| compound | space group | case | functional | result |
|---|---|---|---|---|
| K2Ba4O5 | R-3m | - | r²SCAN+rVV10 | ρ 5.20 g/cm³; crystal binding energy relative to isolated atoms 4.61 eV per atom |
| Sr3YAlNb4SiO14 | #4 | - | DD-RSH-CAM with spin-orbit coupling | computed band-gap energy 2.77 eV |
| Co6O7 | #166 | - | r²SCAN+U+rVV10 | ρ 6.31 g/cm³; energy above the convex hull of competing phases 192 meV per atom |
| Li5Ga4Al11O10N10 | Pmc21 | - | a calculation of effective masses (r²SCAN on HSE06's structure, without spin-orbit coupling) | mh* along the lightest direction 0.46 m₀; energy separation to the next band at the valence band maximum 0.15 eV |
| Mo3Sb2O12 | #60 | - | HSE06 | computed smallest direct band-gap energy Eg,dir 3.88 eV |
| BeTe(210) slab | #136 | - | r²SCAN+rVV10 | E_surf 0.48 J/m² |
| Ba13Au14Bi14 | #147 | compare: mixture | PBEsol against the same mixture relaxed again | formation energy with respect to competing phases (PBEsol) 34 meV per atom |
| GeW9O30 | #2 | - | r²SCAN+U | computed band-gap energy 1.09 eV |